Q: What does DFT-PBE give for Cd2S3SeZn2 (P3m1, No. 156)?
A: The hole effective mass (harmonic mean over directions) is 0.349 mₑ, the polycrystalline shear modulus in the Voigt-Reuss-Hill approximation is 21.59 GPa, the E_Hill is 57.33 GPa, the elastic stiffness coefficient c11 is 81.82 GPa and the elastic stiffness coefficient c12 is 41.50 GPa.

Q: What does DFT-PBE give for Rh4NiGa2Sb (Pbam)?
A: The highest spin moment of any atom is 0.000 μB.